Simulation summary

PBEsol (partly with r²SCAN force constants) + T-matrix and Boltzmann transport run on β-Si3N4 (P63/m), Hf on Si's site, charge -2, no free-carrier scattering, 1e20 defects/cm³ (remark: the same calculation in r2SCAN missed its lab check on dopants that give free carriers; the defect's scattering is probably a little low; this method makes the pure crystal's conductivity far too high) finished: mean phonon-defect scattering rate from the force-constant change alone (2 THz) = 2.9 ns⁻¹, mean phonon-defect scattering rate from the force-constant change alone (3 THz) = 48 ns⁻¹, mean phonon-defect scattering rate from the force-constant change alone (4 THz) = 110 ns⁻¹, mean phonon-defect scattering rate from the force-constant change alone (6 THz) = 210 ns⁻¹, mean phonon-defect scattering rate from the force-constant change alone (8 THz) = 200 ns⁻¹, mean phonon-defect scattering rate from the force-constant change alone (12 THz) = 160 ns⁻¹
HSE06 (partly with r²SCAN force constants) + T-matrix and Boltzmann transport run on beta-SiC, S atom occupying a C lattice site (S_C), 1 × 10²⁰ cm⁻³ defects in the +1 charge state, 1 unpaired electron each, excluding scattering by free carriers (remark: the same calculation in r2SCAN missed its lab check on dopants that give free carriers; the defect's scattering is probably a little low; leaves out scattering by the defect's spin or reorientation) finished: mean phonon-defect scattering rate from the force-constant change alone (2 THz) = 0.048 ns⁻¹, mean phonon-defect scattering rate from the force-constant change alone (3 THz) = 0.28 ns⁻¹, mean phonon-defect scattering rate from the force-constant change alone (4 THz) = 1.1 ns⁻¹, mean phonon-defect scattering rate from the force-constant change alone (6 THz) = 11 ns⁻¹, mean phonon-defect scattering rate from the force-constant change alone (8 THz) = 100 ns⁻¹, mean phonon-defect scattering rate from the force-constant change alone (12 THz) = 67 ns⁻¹
r²SCAN + T-matrix and Boltzmann transport run on zinc-blende BP, Cl interstitial (Clᵢ), [defect] = 1×10²⁰ cm⁻³, q = +1, ignoring scattering from mobile carriers (remark: this method missed its lab check on dopants that give free carriers) finished: mean phonon-defect scattering rate from the force-constant change alone (1.5 THz) = 0.033 ns⁻¹, mean phonon-defect scattering rate from the force-constant change alone (2 THz) = 0.11 ns⁻¹, mean phonon-defect scattering rate from the force-constant change alone (3 THz) = 0.64 ns⁻¹, mean phonon-defect scattering rate from the force-constant change alone (4 THz) = 2.9 ns⁻¹, mean phonon-defect scattering rate from the force-constant change alone (6 THz) = 85 ns⁻¹, mean phonon-defect scattering rate from the force-constant change alone (8 THz) = 93 ns⁻¹
PBEsol (partly with r²SCAN force constants) + T-matrix and Boltzmann transport run on diamond cubic Si (Fd-3m), interstitial B, charge -1, no free-carrier scattering, 1e20 defects/cm³ (remark: the same calculation in r2SCAN missed its lab check on dopants that give free carriers; rough, as its electronic state depends on the k-points; sensitive to a small gap between the defect's levels) finished: mean phonon-defect scattering rate from the force-constant change alone (1 THz) = 0.63 ns⁻¹, mean phonon-defect scattering rate from the force-constant change alone (1.5 THz) = 4.6 ns⁻¹, mean phonon-defect scattering rate from the force-constant change alone (2 THz) = 31 ns⁻¹, mean phonon-defect scattering rate from the force-constant change alone (3 THz) = 110 ns⁻¹, mean phonon-defect scattering rate from the force-constant change alone (4 THz) = 120 ns⁻¹, mean phonon-defect scattering rate from the force-constant change alone (6 THz) = 120 ns⁻¹
r²SCAN + T-matrix and Boltzmann transport run on monoclinic HfO₂ (P2₁/c, #14), P atom occupying an O lattice site (P_O), 3-fold O site, q = -1, relaxed with P off-center, no phonon–carrier scattering, defect density 1e20 cm⁻³ (remark: this method missed its lab check on dopants that give free carriers; the defect's scattering is probably a little low; the host's anharmonic force constants fit less well than usual) finished: mean phonon-defect scattering rate from the force-constant change alone (1.5 THz) = 5.6 ns⁻¹, mean phonon-defect scattering rate from the force-constant change alone (2 THz) = 33 ns⁻¹, mean phonon-defect scattering rate from the force-constant change alone (3 THz) = 79 ns⁻¹, mean phonon-defect scattering rate from the force-constant change alone (4 THz) = 80 ns⁻¹, mean phonon-defect scattering rate from the force-constant change alone (6 THz) = 130 ns⁻¹, mean phonon-defect scattering rate from the force-constant change alone (8 THz) = 140 ns⁻¹
r²SCAN + T-matrix and Boltzmann transport run on rhombohedral GaInZnO₄ (R3m, #160), La atom occupying an In lattice site (La_In), ordered approximant, 1×10²⁶ neutral defects/m³ (remark: this method missed its lab check; the real, disordered material conducts heat much less well) finished: mean phonon-defect scattering rate from the force-constant change alone (1.5 THz) = 2.5 ns⁻¹, mean phonon-defect scattering rate from the force-constant change alone (2 THz) = 13 ns⁻¹
HSE06 (partly with r²SCAN force constants) + T-matrix and Boltzmann transport run on zinc-blende Ge₀.₅Si₀.₅, Na atom occupying a Si lattice site (Na_Si), ordered cell, neutral defect with 1 unpaired spin, defect density 1e20 cm⁻³ (remark: the same calculation in r2SCAN missed its lab check; leaves out scattering by the defect's spin or reorientation; the change in the bonds probably reaches beyond the atoms calculated; rough, as its spin state depends on the k-points; the real, disordered material conducts heat much less well; rough, as an atom is too loosely held to be harmonic) finished: mean phonon-defect scattering rate from the force-constant change alone (0.5 THz) = 24 ns⁻¹, mean phonon-defect scattering rate from the force-constant change alone (1 THz) = 2.2 ns⁻¹, mean phonon-defect scattering rate from the force-constant change alone (1.5 THz) = 12 ns⁻¹, mean phonon-defect scattering rate from the force-constant change alone (2 THz) = 30 ns⁻¹, mean phonon-defect scattering rate from the force-constant change alone (3 THz) = 96 ns⁻¹, mean phonon-defect scattering rate from the force-constant change alone (4 THz) = 110 ns⁻¹
r²SCAN + T-matrix and Boltzmann transport run on zinc-blende GaAs (F-43m), Au on Ga's site, neutral, 2 unpaired electrons, 1e20 defects/cm³ (remark: this method missed its lab check; leaves out scattering by the defect's spin or reorientation; rough, as its electronic state depends on the k-points; sensitive to a small gap between the defect's levels) finished: mean phonon-defect scattering rate from the force-constant change alone (0.5 THz) = 0.41 ns⁻¹, mean phonon-defect scattering rate from the force-constant change alone (1 THz) = 18 ns⁻¹, mean phonon-defect scattering rate from the force-constant change alone (1.5 THz) = 170 ns⁻¹, mean phonon-defect scattering rate from the force-constant change alone (2 THz) = 73 ns⁻¹, mean phonon-defect scattering rate from the force-constant change alone (3 THz) = 52 ns⁻¹, mean phonon-defect scattering rate from the force-constant change alone (4 THz) = 6.2 ns⁻¹
HSE06 (partly with r²SCAN force constants) + T-matrix and Boltzmann transport run on ZnSe, B atom occupying a Se lattice site (B_Se), 1 × 10^20 defects per cm^3, each with charge -1 and 2 unpaired electrons, no phonon scattering by free carriers (remark: the same calculation in r2SCAN missed its lab check on dopants that give free carriers; the defect's scattering is probably a little low; leaves out scattering by the defect's spin or reorientation; from a small supercell, whose images affect the defect strongly) finished: mean phonon-defect scattering rate from the force-constant change alone (0.5 THz) = 0.037 ns⁻¹, mean phonon-defect scattering rate from the force-constant change alone (1 THz) = 0.76 ns⁻¹, mean phonon-defect scattering rate from the force-constant change alone (1.5 THz) = 9.1 ns⁻¹, mean phonon-defect scattering rate from the force-constant change alone (2 THz) = 39 ns⁻¹, mean phonon-defect scattering rate from the force-constant change alone (3 THz) = 42 ns⁻¹
r²SCAN + T-matrix and Boltzmann transport run on GaSb, Er atom occupying a Ga lattice site (Er_Ga), zero net charge, vacancy-interstitial-type complex with erbium off-center, concentration 1x10^20 cm^-3 (remark: this method missed its lab check) finished: mean phonon-defect scattering rate from the force-constant change alone (0.5 THz) = 0.28 ns⁻¹, mean phonon-defect scattering rate from the force-constant change alone (1 THz) = 13 ns⁻¹, mean phonon-defect scattering rate from the force-constant change alone (1.5 THz) = 86 ns⁻¹, mean phonon-defect scattering rate from the force-constant change alone (2 THz) = 100 ns⁻¹, mean phonon-defect scattering rate from the force-constant change alone (3 THz) = 82 ns⁻¹